Computed values

According to PBEsol ΔSCF on r2SCAN+rVV10 geometries, a surface Rh atom (bonded to 9 Rh, and to N and Hf of the adsorbate; 0.2 Å above the adsorbate-free surface's top heavy atom; one of 3 alike) beside intact adsorbed Hf(NMe2)4 on bare Rh(111) (coverage 1.01 per nm²) (remark: its lab check passed, but had no case like this) has a core-level Rh 3d5/2 binding energy (from the Fermi level, calibrated to one measured line) of 307.14 eV and a core-level Rh 3d5/2 binding-energy shift (relative to the substrate's own line) of -0.08 eV.